Formula  Symmetry  System  Theory  Remark  Result
bare Si(100), with buckled dimers (p(2×2))  -  C atom (bonded to H and 2 C, and to Si of the surface; one of 2 alike) of intact adsorbed thiophene, coverage 0.85 per nm²  PBEsol ΔSCF on r2SCAN+rVV10 geometries  its lab check passed, but had no case like this  C 1s core-level binding energy (CLBE, from the surface's pre-adsorption vacuum level, aligned to one measured peak) 289.31 eV
reaction Al(Me-amd)(C2H5)* → Al(C2H5)* + Me-amd* on Al-terminated θ-CuAl2(001)  -  Me-amd: N,N'-dimethylacetamidinate  optB88-vdW//rev-vdW-DF2  the same calculation in rev-vdW-DF2 missed its lab check; the saddle has no imaginary mode on a rigid slab; DFT didn't follow the whole path  Ea from the adsorbed reactant 0.86 eV
θ-tantalum nitride  -  C hopping between interstitial positions, path: the lowest for long-range travel  DFT-PBEsol  a rival form or path lies close; a doubtful electronic state; not checked against measurements  migration volume (positive if pressure raises the barrier) -1.2 Å3; ∂Em/∂ε_biax in the (001) plane, tensile strain positive -154 meV/%; min. dE_m/dε over orientations (uniaxial stress ∥ [100], tensile ε > 0) -122 meV/%; highest change in migration barrier per unit tensile strain over all orientations, uniaxial stress along [100] -20 meV/%
an adlayer of SiH3 on Co(0001)  -  0.85 nm² cell  rev-vdW-DF2  -  φ (coverage 1.2 nm⁻²) 4.87 eV; Δq_Bader per adsorbate (mean, negative for electron gain) at 1.2 nm⁻² 0.06 e; φ (coverage 2.4 nm⁻²) 4.65 eV; Δq_Bader per adsorbate (mean, negative for electron gain) at 2.4 nm⁻² 0.01 e
α-cristobalite SiO2(101) surface with 4.9 single silanol groups per nm²  -  band of the C-O stretch of CO bonded to Mo (the lower in wavenumber of 2 such; 4 modes per cell) at the reacting site after the step Mo(CO)6 → Mo(CO)5* + CO, cell covering 1.6 square nanometres  DFT-PBEsol  not checked against measurements; the product may have lower forms  out-of-plane IR intensity per cell 730 km/mol
Cu (copper)  Fm-3m  free-standing 0.62 nm thick (111) film, 3-atomic-layer slab, ordered O adsorption on the top side at a coverage of 9 × 10¹⁴ atoms/cm²  RPBE on rescaled r2SCAN geometries  this method missed its lab check on elements' work functions  average work function of the top and bottom surfaces 5.60 eV
gas-phase dissociative ionization e⁻ + Ru(allyl)(CO)2 → Ru(CO)2⁺ + allyl + 2 e⁻  -  -  ωB97M-V//ωB97X-D3(BJ)  not checked against measurements  thermodynamic threshold (T = 0 K) 10.43 eV
SiHCl(a) → SiCl(a) + H(a) on the Mo(321) facet  -  -  RPBE//rev-vdW-DF2  -  Ea from the adsorbed reactant 0.01 eV
α-alumina  -  V_O-Cl_O pair, most stable configuration of each charge state  DFT-r2SCAN  the pair may not be bound; the supercell may bias an open shell's anisotropy; not checked against measurements  gradient of formation energy against tensile biaxial strain, (001) plane, charge +2, p-type limit (EF at VBM) -195 meV/%; strain derivative of the defect formation energy for uniaxial stress along [100] (tensile strain positive), charge state +2, EF at the VBM, minimum over defect orientations -122 meV/%; formation energy change per unit tensile strain under [100] uniaxial stress, highest value over orientations, q = +2, EF at the valence band maximum -31 meV/%
amorphous In-Ga-Zn oxide (In:Ga:Zn = 3:1:2)  -  O atom (of a hydroxyl; neighbours In at 2.11 Å (which has 5 O), In at 2.14 Å (6 O); H at 0.988 Å; 0.99 Å from the defect) at interstitial H (charge +1; as a hydroxyl; nearest metals In at 2.4 Å, In at 2.6 Å, In at 2.8 Å, In at 2.9 Å and In at 3.4 Å)  HSE06 on r2SCAN geometries  such values missed their lab check; a learned potential made the glass; the sign means little, as η is near 1  oxygen-17 quadrupolar coupling C_Q -4.35 MHz; EFG tensor asymmetry 0.91
Ce-substituted Pca2₁ Hf0.5Zr0.5O2, 3.12% of cation sites  -  zero external stress, single Zr16Hf15CeO64 SQS cell, concerted ferroelectric switching by O migration across the cation layers via Pbcm  r2SCAN+rVV10  -  volume per cation at the transition state 32.91 Å3; calculated VBM–CBM gap (at the transition state) 2.49 eV
amorphous InGaZnO4 (cooled at 3 K/ps)  -  O atom (bonded to 2 Ga and 1 Zn at 1.87 to 1.92 Å), defect-free, quenched sample 4  DFT-r2SCAN  such values missed their lab check; a learned potential made the glass  oxygen-17 quadrupolar coupling C_Q 5.56 MHz; EFG tensor asymmetry 0.46
Y2Ru3Ge5  Ibam  r2SCAN structure, axes c < a < b  r2SCAN + spin-orbit coupling  -  ballistic conductance per unit area across the (001) plane 0.111 ×10¹⁵ S/m²; ballistic conductance per unit area across the (100) plane 0.0751 ×10¹⁵ S/m²; ballistic conductance per unit area across the (010) plane 0.0457 ×10¹⁵ S/m²; ballistic conductance per unit area across the (110) plane 0.0677 ×10¹⁵ S/m²; ballistic conductance per unit area across the (101) plane 0.107 ×10¹⁵ S/m²; ballistic conductance per unit area across the (011) plane 0.103 ×10¹⁵ S/m²
gas-phase reaction BMe2Et → BMeEt + Me  -  -  r2SCAN-D4//PBE0-D3(BJ)  not checked against measurements  BDE_298 400.3 kJ/mol
bare Ru(0001)  -  reaction HfI4 → HfI3* + I* at a full inhibitor layer of acetic acid (bound by AcOH → C2H3O2* + ½ H2; 7.6 per nm²), 1.57 nm² cell, gas at 10 Pa  transition-state theory on optB88-vdW//r2SCAN+rVV10  not checked against measurements; from a constrained structure, not a true saddle; the inhibitors move aside, over an unknown barrier; the top may be a constrained point on the way into the layer; with estimated vibrations  log10 of net reaction events per site per second at 150 °C, disregarding competing reactions -10.0; log10 of net reaction events per site per second at 250 °C, disregarding competing reactions -8.3; log10 of net reaction events per site per second at 350 °C, disregarding competing reactions -7.2
an O vacancy in a stack of amorphous HfO2 between TiN(111) electrodes with 5.2 more O per nm²  -  5.5 Å from the electrode's outer plane at interface 1, in the amorphous HfO2, at a site bonded to 4 Hf, 8.6×10¹³ per cm²  DFT-HSE06  one site in one model; includes a wider rearrangement of the stack; includes a false magnetism of the electrode; far spins add noise; not checked against measurements  formation energy at the Fermi energy of the electrode, using the O2 molecule as the chemical potential reference 5.09 eV; scavenging energy for moving this site's O to an interstitial site inside the electrode (negative = favourable) 6.09 eV; oxygen scavenging energy of this site, with the O filling an existing N vacancy of the electrode (negative = favorable) 0.69 eV; interface segregation energy of O from this site, nearer interface (negative if favourable) -0.45 eV